Calculated properties

DFT (PBEsol) gives the point defect Pb_Tl in a sheet of CaTlI3 (1 in 6) a substitution energy of 1.44 eV.

r2SCAN meta-GGA gives Mn substituting for Si in CsCl-type CoSi (Pm-3m) (1 in 16) (remark: doubtful: it includes the strain energy of another functional's geometry) a substitution energy of -1.42 eV.

r2SCAN+rVV10 gives the point defect Au_Ag in Co3Ag (P-6m2) (1 in 9) (remark: doubtful: it includes the strain energy of another functional's geometry) a substitution energy of -0.36 eV.

MACE-MPA-0 (machine-learned potential) gives the point defect Li_Zn in Cu3Zn (I4/mmm) (1 in 9) a substitution energy of 0.07 eV.

r2SCAN meta-GGA predicts that the point defect Zr_Sc in Sc2PBi (R-3m) (1 in 14) has a substitution energy of 0.50 eV.

MACE-MPA-0 (machine-learned potential) gives the point defect Li_Ir in A15 Cr3Ir (1 in 8) a substitution energy of 2.48 eV.

SevenNet-l3i5 (machine-learned potential) gives the point defect Ti_Mo (site 1 of 3) in Mo3VS3Se5 (P3m1) (1 in 9) (remark: doubtful: it includes the strain energy of another functional's geometry) a substitution energy of -0.81 eV.

r2SCAN meta-GGA gives B substituting for Zn in Zn3Ga2Se6 (R3) (1 in 9) a substitution energy of 3.46 eV.

optB88-vdW predicts that the point defect Pd_Pt (next to 5 Al and 7 Pt) in Pt5Al3 (Pbam) (1 in 20) (remark: doubtful: it includes the strain energy of another functional's geometry) has a substitution energy of 0.05 eV.

DFT (PBEsol) predicts that Ni substituting for Pt (site 2 of 4) in CaY3Pt8 (P3m1) (1 in 24) has a substitution energy of 0.66 eV.

r2SCAN meta-GGA gives the point defect Si_Sb (site 2 of 3) in Y6Sb5Se (C2/m) (1 in 15) a substitution energy of 1.13 eV.

GAM predicts that the point defect Pt_Pd (next to 6 Cu and 8 Pd) in Pd7Cu4Ga (P-3m1) (1 in 21) (remark: doubtful: it includes the strain energy of another functional's geometry) has a substitution energy of 0.03 eV.